Simulation summary

Q: What does HSE06 on r2SCAN geometries give for an In atom (neighbours O at 2.07, 2.11, 2.16, 2.16 and 2.21 Å; nearest metal Ga at 2.99 Å; 7.29 Å from the defect) at an O vacancy holding one H (charge 0; as H on metal; the missing O was bonded to 1 In, 1 Ga and 1 Zn; nearest metals Ga at 1.7 Å, Zn at 1.9 Å, Zn at 2.9 Å, In at 3.1 Å and In at 3.6 Å) in low-density amorphous structure of InGaZnO4 at 5.24 grams per cubic centimetre (remark: a learned potential made the glass; it may ionize in a larger cell)?
A: The s-orbital spin population in the atom's PAW sphere is 0.005 electrons, the p spin population ρ_p inside the atom's PAW sphere is 0.001 electrons and the local d spin magnetization in the PAW sphere is 0.000 electrons.